Task: estimate the r²SCAN result for a (001) film of CsI (around 12 angstroms thick, outermost cesium swapped out for potassium).
Answer: mean distance to the nearest neighbour 3.671 Å, height between the outermost atoms 7.552 Å and distance from a replaced site to the nearest atom of the rest of the film 3.565 Å

Q: What does r²SCAN give for Ge substituting for Sn in A15 Zr3Sn (Pm-3n) (12.5% Ge)?
A: The density of states within about 0.4 eV of the Fermi level is 1.208 states/eV per atom.

Task: estimate the MACE-MPA-0 (machine-learned potential) result for a neutral O interstitial in TaSi4C5 (P3m1) (40-atom cell, from the pure elements).
Answer: defect formation energy -0.28 eV

Task: estimate the GGA-PBEsol result for Mn substituting for Ni in Ni2TlS2 (I4/mmm) (1 in 10).
Answer: density of states within about 0.4 eV of the Fermi level 0.876 states/eV per atom, spin polarisation near the Fermi level 6.05 %, net spin moment of the cell 1.579 μB and largest spin moment on one atom 1.835 μB

Q: What does GGA-PBEsol give for the (100) surface of TaMoC2 (Imm2) (7.4 Å film)?
A: The surface energy is 3.22 J/m².

Task: estimate the LDA result for ordered In$_{0.5}$Ga$_{0.5}$P$_{0.25}$As$_{0.75}$(11$\bar{2}$0) (R3m, rhombohedral) (thickness t = 8.2 Å).
Answer: ionization potential 5.22 eV

Task: estimate the GGA-PBE result for the (10-10) surface of VMoN2 (P-3m1) (9.6 Å film) (remark: doubtful: it includes the strain energy of another functional's geometry).
Answer: surface energy 2.06 J/m²

Task: estimate the HSE06@PBE result for Mg$_2$SnS$_3$(10$\bar{1}$0) (P$\bar{3}$m1, trigonal) (thickness t = 9.8 Å).
Answer: computed smallest direct gap 1.600 eV

Q: What does GGA-PBEsol give for the (10-10) surface of Sc2Al (P63/mmc) (8.4 Å film)?
A: The surface energy is 1.57 J/m².

Q: What does LDA (VWN) give for ordered Ba$_{0.5}$Sr$_{0.5}$Bi$_3$ (P4/mmm, tetragonal)?
A: The density of states within about 0.4 eV of the Fermi level is 0.566 states/eV per atom.

Task: estimate the revPBE result for the (100) surface of Cu3Sn (Pmmn) (6.5 Å film).
Answer: work function 4.40 eV

Task: estimate the SevenNet-l3i5 (machine-learned potential) result for Au on a lattice site in Ni (substitution level 1/27).
Answer: substitution energy 0.75 eV

Q: What does GGA-PBE give for Y replacing Mg in MgZn$_2$O$_3$ (P3m1, trigonal) (biaxial ε$_∥$ = +0.75% in (0001) ({111} in cubic indices), 1/4 substitution)?
A: The substitution energy is -0.50 eV.

Task: estimate the r²SCAN result for Ga replacing Al (10-fold site) in CaCoAuAl$_9$ (P$\bar{6}$m2, hexagonal) (substitution level 1/18).
Answer: density of states within about 0.4 eV of the Fermi level 0.328 states/eV per atom

Q: What does MACE-MPA-0 (machine-learned potential) give for LaH3O3 (P63/m)?
A: The volume is 10.4 Å³ per atom.

Task: estimate the GGA-PBE result for the (010) surface of GaNbO4 (Cmmm) (10.0 Å film) (remark: doubtful: it includes the strain energy of another functional's geometry).
Answer: surface energy 0.22 J/m²